Computed values

## AuGeAs (R3m)
MS2 results
formation enthalpy: 0.05 eV per atom

## ZnMo (P21/m)
PBEsol results
formation enthalpy: 0.06 eV per atom

## AlWTa2 (Fm-3m)
PET-OMAD-S (machine-learned potential) results
formation enthalpy: -0.03 eV per atom

## Al3Rh4Ti (P4/mmm)
PET-OMat-S (machine-learned potential) results
formation enthalpy: -1.03 eV per atom

## Cd2Au2YMg (P-3m1)
mBEEF results
formation enthalpy: -0.60 eV per atom

## RuWTa (Amm2)
SevenNet-0 (machine-learned potential) results
formation enthalpy: -0.22 eV per atom

## CoSr2BaSi2O8 (P-3m1)
r2SCAN+rVV10 results
formation enthalpy: -3.03 eV per atom

## MgBaPH (P63mc)
LDA+SOC results
remark: doubtful: it includes the strain energy of another functional's geometry
formation enthalpy: -0.86 eV per atom